## tetragonal ordered AlSb₀.₅As₀.₅ in P4̄m2, Li at an interstitial site, ordered alloy, under the most favorable growth conditions for the defect, Δμ_Li = -0.85 eV relative to the elemental phase
r²SCAN+rVV10 with HSE06 band edges + a hydrogenic model with r²SCAN's band mass results
remark: a lower state may be missing; not checked against measurements
charge-state 0 formation energy (E_F at the VB maximum): 0.86 eV

## ordered Hf₀.₅Zr₀.₅O₂ in P2₁, Sc dopant on a Zr site, ordered alloy, at the chemical-potential limit that minimizes the defect formation energy, μ_Sc = -8.01 eV and μ_Zr = -9.04 eV referenced to the elements
r²SCAN with HSE06 band edges results
remark: not checked against measurements
charge-state +1 formation energy (E_F at the VB maximum): 0.75 eV
charge-state -1 formation energy (E_F at the VB maximum): 2.50 eV
energy of defect formation with the Fermi level at the gap centre: -0.35 eV

## GaSb, Cd dopant on a Ga site, under the most favourable growth conditions for the dopant, Δμ_Cd = -0.16 eV and Δμ_Ga = -0.42 eV relative to the elemental phases
r²SCAN+rVV10 with HSE06 band edges + a hydrogenic model with r²SCAN's band mass results
remark: an unsure finite-size correction; not checked against measurements
charge-state 0 formation energy (E_F at the VB maximum): 0.70 eV

## rhombohedral Bi₂Se₃, O dopant on a Se site, 6c site, 3 Bi neighbors, mean distance 2.85 Å, chemical potentials giving the lowest formation energy: Δμ(O) = -1.69 eV, Δμ(Se) = 0 eV (elemental references)
r²SCAN+rVV10 with HSE06 band edges results
remark: a lower state may be missing; not checked against measurements
charge-state 0 formation energy (E_F at the VB maximum): 1.06 eV
energy of defect formation with the Fermi level at the gap centre: 1.06 eV

## zinc-blende ZnSe in F-43m, interstitial N, in the growth that favours it most, with chemical potentials relative to the elements of -1.03 eV for N
r²SCAN with HSE06 band edges results
remark: a lower state may be missing; not checked against measurements
charge-state +2 formation energy (E_F at the VB maximum): 4.63 eV

## luzonite Ga3AlAs4 in P-43m, C on As's site, an ordered alloy, in the growth that favours it most, with chemical potentials relative to the elements of 0 eV for C and -0.86 eV for As
r²SCAN with HSE06 band edges + a hydrogenic model with r²SCAN's band mass results
remark: not checked against measurements
charge-state 0 formation energy (E_F at the VB maximum): 2.17 eV

## tetragonal ordered In₀.₅Al₀.₅P in P4̄m2, Ta dopant on an In site, under the most favourable growth conditions for the dopant, Δμ_Ta = -1.85 eV and Δμ_In = -0.55 eV relative to the elemental phases
r²SCAN with HSE06 band edges results
remark: not checked against measurements
charge-state +2 formation energy (E_F at the VB maximum): 1.22 eV
charge-state +1 formation energy (E_F at the VB maximum): 1.76 eV
charge-state 0 formation energy (E_F at the VB maximum): 2.96 eV
charge-state -1 formation energy (E_F at the VB maximum): 5.26 eV
energy of defect formation with the Fermi level at the gap centre: 2.89 eV

## CdTe, Si at an interstitial site, each chemical potential set to the energy per atom of the pure element
HSE06 results
remark: a lower state may be missing; the guest may have taken a host atom's site; not checked against measurements
charge-state +4 formation energy (E_F at the VB maximum): 1.18 eV